{"compound": "Ti₄MnTl₂ intermetallic", "space_group": "I4/mcm, No. 140", "method": "GGA-PBE", "enthalpy of formation [eV atom⁻¹]": -0.02}
{"compound": "lithium nickel dioxide (LiNiO₂)", "space_group": "P4/mmm, No. 123", "system": "-0.75% biaxial strain in the (110) plane", "method": "GGA-PBE", "remark": "doubtful", "strain perpendicular to the (110) plane [%]": 0.703}